First-principles data

compound; space group; case; functional; remark; result
bare Ru(0001) surface; -; band of the antisymmetric deformation of CH3 bonded to Al (2 modes per cell) at the reacting site after the step AlMe2(OiPr) → AlMe(OiPr)* + Me*, 1.0 nm² supercell; rev-vdW-DF2; "such values missed their lab check in r2SCAN+rVV10; the product may have lower forms"; harmonic wavenumber (intensity-weighted mean) 1389 cm-1
monoclinic HfO2; P21/c; S on O's site next to interstitial Cu, charge 0, spin 1/2, on the O site with 3 Hf at a mean 2.08 Å, about C1 symmetry, nucleus: Cu with 2 O at 1.98 to 2.31 Å, 1 S at 2.20 Å and 4 Hf at 2.65 to 2.84 Å, part of the defect and with the most spin; HSE06; "transition-metal guests' couplings missed their lab check; this charge is never the stable one"; "isotropic ⁶³Cu hyperfine coupling a 2093 MHz; axial ⁶³Cu hyperfine coupling b (A∥ = a + 2b) 43.9 MHz"
SiHCl3* → SiHCl2* + Cl* on tetragonal WSi2(112), Si-terminated, 9.6 CO nm⁻² precoverage; -; 1.24 nm² surface supercell; harmonic transition-state theory on RPBE//rev-vdW-DF2; "the layer has a lower arrangement that the search missed; the surface itself rearranges; counts from the reactant's rearranged layer; the top may be too high, as its layer is in a higher form than the reactant's; the search may have missed a lower arrangement of the layer; may include a further rebuilding of the surface; the layer is metastable"; log10 of the reaction probability per collision from the gas (300 °C, if the layer doesn't block it) -25.5
an O vacancy in amorphous In-Sb oxide (In:Sb = 5:1); -; mean over sites, Fermi level at the conduction band minimum, against ½O2; DD-PBE0; "a learned potential made the glass; not checked against measurements"; formation energy (charge +2) 2.90 eV
amorphous SiO2 with a surface OH density of 4.1 nm⁻²; -; "band of the bend of OH bonded to Si (the 2nd highest in wavenumber of 3 such; one mode per cell) at the reacting site before the step O-H* + SiMe3(NC4H8) → O-SiMe2(NC4H8)* + CH4, 1.5 nm² supercell"; PBEsol; "not checked against measurements; one small patch, and a learned potential made the glass"; infrared intensity (per cell, field normal to the surface) 2.9 km/mol
InAl3As4; P-43m, No. 215; Ti interstitial (Ti_i), atomically ordered alloy; DD-RSH-CAM; "a lower state may be missing; a less sure level; may be too deep; less sure for a partly filled d or f shell; this method missed its lab check"; "transition level above valence band (+1/0) 2.19 eV; transition level below conduction band (+1/0) 0.07 eV"
tetragonal SrTiO3; I4/mcm; Re on Ti's site, charge +2, spin 1/2, about C1 symmetry, nucleus: O with 1 Re at 1.85 Å, 1 Ti at 2.16 Å and 2 Sr at 2.71 to 2.75 Å, 1.85 Å from the atom with the most spin; PBEsol on HSE06 geometries; some of the distortion may be the host's own; "isotropic ¹⁷O hyperfine coupling a 0.75 MHz; axial ¹⁷O hyperfine coupling b (A∥ = a + 2b) -1.13 MHz; quadrupole coupling eQVzz/h of ¹⁷O -0.66 MHz; net spin on the atom (in its Voronoi cell) -0.009 electrons"
cassiterite (tin dioxide); -; Ta on the Sn site neighboring a Sn vacancy (Ta_Sn–V_Sn), charge -2, spin 1/2, about C1 symmetry, nucleus: Sn with 6 O at 2.06 to 2.08 Å, 3.57 Å from the atom with the most spin; PBEsol on HSE06 geometries; -; net spin on the atom (in its Voronoi cell) -0.001 electrons
β-Si3N4(0001) (6.0 NH2/nm², 6.0 NH/nm²); -; "N atom (in a molecule with no bond to the surface; bonded to 2 C and Hf; accepting an H bond from N; one of 4 alike) of intact adsorbed Hf(NMe2)4, adsorbed at an areal density of 0.67/nm²"; HSE06 ΔSCF on r²SCAN+rVV10 geometries; its lab check passed, but had no case like this; "core-level N 1s binding energy (from the vacuum level of the adsorbate-free surface, calibrated to one measured line) 402.31 eV; core-level N 1s binding-energy shift (relative to the substrate's own line) 1.87 eV"
Ga dangling bond (backed by three N) with added SH near the interface of Al2SiO5 on GaN(0001); -; 0.8 Å deep in GaN, interface 1, Ga-face (0001) GaN/Al2SiO5; r2SCAN; "one site in one model; the site was built around H, so may be tight; a lower structure may be missing; the passivant also bonds to other atoms; includes a wider rearrangement of the stack; its depth differs with its charge; not checked against measurements"; "passivation reaction energy (negative if exothermic) exchanging atoms with orthorhombic S8 and H2 molecules (Fermi level at mid-gap of GaN) 1.39 eV; passivation reaction energy (negative if exothermic) from H2S, releasing 1/2 H2 (Fermi level at mid-gap of GaN) 1.67 eV"
amorphous oxide with a metal composition of In:Ga:Zn = 2:1:3; -; O atom (neighbours Ga at 1.89 Å (which has 5 O), Zn at 2.02 Å (4 O), Zn at 2.06 Å (4 O), In at 2.20 Å (6 O)), pristine, quenched model 1, 1 eV broadening, energies calibrated against the measured ZnO peak; LAK with a full core hole on r²SCAN geometries; "not checked against measurements; a learned potential made the glass"; "peak cross-section of the O K-edge absorption (1st of 2 peaks) 1.11 Mb; peak cross-section of the O K-edge absorption (2nd of 2 peaks) 0.69 Mb"
V_O near the HfO2/Si(001) interface; -; 6.5 Å into the amorphous HfO2 from interface 1, the upper (001) face of Si against HfO2, total charge +1, reaction: H in the O vacancy → the vacancy + H on a nearby anion; r2SCAN; "one path at one site in one model; not checked against measurements"; "forward barrier 2.45 eV; reverse barrier 0.06 eV; reaction energy (final less initial state) 2.39 eV"
dissociation step *Rh(CH2CHCH2)3 → *Rh(CH2CHCH2)2 + *CH2CHCH2 on I/Rh(111) with 3.8 I atoms per nm² already on the surface; -; 1.57 nm² surface supercell; harmonic transition-state theory on r²SCAN+rVV10//rev-vdW-DF2; "the same calculation in rev-vdW-DF2 missed its lab check on clean surfaces' barriers; any barrier to entering the layer is left out; only an estimate, as no saddle converged; the slab's lower magnetic state isn't used"; log10 of the reaction probability per collision from the gas (300 °C, if the layer doesn't block it) 0.0
N(CH3)3(a) → CH3N(CH2)CH3(a) + H(a) on RuAl(110)-Al/Ru; -; -; r²SCAN+rVV10//rev-vdW-DF2; "the same calculation in rev-vdW-DF2 missed its lab check; the slab's lower magnetic state isn't used"; "activation barrier from the adsorbed reactant 0.58 eV; energy of the transition state relative to the gas-phase reactant -0.67 eV"
Cl_O in the TiN(001)/a-HfO2/TiN(001) stack; -; 3-fold Hf-coordinated site in a-HfO2, 8.5 Å from the electrode's outermost plane at interface 1, 8.6×10¹³ cm⁻²; HSE06; "one site in one model; includes a wider rearrangement of the stack; not checked against measurements"; formation energy at the electrode's Fermi level (against Cl2 molecules and O2 molecules) 4.82 eV
bilayer of GaSe-type Ga2SSe (Se-Ga-Ga-S from the bottom) on HfS2 with its upper layer shifted 5/12 of the cell's long diagonal from AbC CbbC stacking; -; labels start at the bottom plane, anions in upper case, common lattice imposed by strain, AbC AccA falls at 1/3; r²SCAN+rVV10; not checked against measurements; "energy relative to AbC AccA stacking 8.78 meV per unit cell; interlayer spacing between the facing atomic planes 3.233 Å; electrostatic potential step (vacuum above minus below) -169.5 mV"
the aqueous cleavage of the Si-Si bond of SiH-Si at a corner of a ten-atom cage cut from silicon and capped with H, as on a (111) face (a cluster model of silicon) by water (helped by H3PO4); -; 3 further explicit waters, etchant at 1 mol/L, associative path; PBE0-D3(BJ)/SMD//B3LYP-D4; "this method missed its lab check; the change with temperature is unreliable"; "log10 of the Eyring rate per bond in s⁻¹ (80 °C, 1 mol/L of etchant) -12.4; log10 of the Eyring rate per bond in s⁻¹ (160 °C, 1 mol/L of etchant) -9.4"
SiCl(CH3)3 + HBr → SiBrCl(CH3)2 + CH4 (gas-phase protonolysis); -; -; PBE0-D3(BJ)//ωB97X-D3(BJ); -; reaction enthalpy at 298 K -95.3 kJ/mol
c-silicon; -; Sn on a lattice site neighboring the Cr interstitial (Sn_Si–Cr_i), charge +1, spin 5/2, about C2v symmetry, nucleus: Cr with 9 Si at 2.48 to 2.78 Å and 1 Sn at 2.84 Å, part of the defect and with the most spin; DD-PBE0 on HSE06 geometries; not checked against measurements; quadrupole coupling eQVzz/h of ⁵³Cr 1.48 MHz
hydroxylated alpha-Al2O3 (0001) carrying 15.3 × 10¹⁴ bridging OH/cm²; -; "band of the bend of OH bonded to two Al (the 4th highest in wavenumber of 4 such; one mode per cell) at the reacting site after the step O-H* + Si(nPr)Cl3 → O-Si(nPr)Cl2* + HCl, 1.4 nm² supercell"; PBEsol; "not checked against measurements; the product may have lower forms; less sure, as it couples to atoms that were held; rough, from few k-points"; infrared intensity (per cell, summed over both in-plane directions) 45 km/mol
half-OH, half-H terminated Ge(100)-(2×1) surface (one of each per dimer, every OH on the same side of the row) with Cl in place of 3.1 OH per nm²; -; removal of one surface atom as GeCl2(g), surface unit cell of 1.28 nm²; RPBE//r²SCAN+rVV10; "not checked against measurements; an upper bound"; removal energy (at the easiest site found, with any ligands taken from the surface) 2.96 eV
amorphous oxide with a metal composition of In:Ga:Zn = 1:1:4; -; "In atom (with a share of the trapped electrons; neighbours O at 2.16, 2.20, 2.29, 2.40 and 2.55 Å; nearest metal Zn at 2.65 Å; 5.23 Å from the defect) at interstitial H (charge -1; as a hydroxyl; nearest metals Ga at 2.4 Å, Ga at 2.6 Å, Ga at 2.6 Å, Zn at 2.7 Å and Zn at 2.8 Å)"; LAK on r²SCAN geometries; "such values missed their lab check, which had only other elements; a learned potential made the glass; it may ionize in a larger cell; metals trap two of the electrons, and in HSE06 such forms are almost never as stable as charge +1; includes a lasting rearrangement of the glass"; "quadrupole coupling C_Q of ¹¹⁵In -264 MHz; field-gradient asymmetry η 0.55"
P_Si–H complex near the Si(001)/SiO2 interface; -; located in Si, interface 1 at a distance of 7.8 Å; r2SCAN; "one site in one model; the passivant doesn't stay bonded at the defect; this method missed its lab check"; "Si-H bond length (charge state 0) 1.622 Å; harmonic Si-H stretch wavenumber (charge state 0) 1355 cm-1; harmonic Si-D stretch wavenumber (charge state 0) 975 cm-1; anharmonic Si-D stretch wavenumber (charge state 0) 909 cm-1"
amorphous oxide with a metal composition of In:Ga:Zn = 10:1:1; -; "O atom (bonded to 3 In; 3.28 Å from the defect) at an O vacancy holding one H (charge +1; as H on metal; the missing O was bonded to 4 In; nearest metals In at 2.0 Å, In at 2.5 Å, In at 2.6 Å, In at 3.4 Å and In at 4.2 Å)"; r2SCAN; "not checked against measurements; a learned potential made the glass; without the cell's charged background, about 0.2 eV higher per unit of positive charge; with the core hole its sign may differ"; "initial-state O 1s binding-energy shift (relative to its element's mean in the defect-free film) -0.25 eV; initial-state O 1s binding-energy shift (relative to the same atom without the defect) 0.02 eV"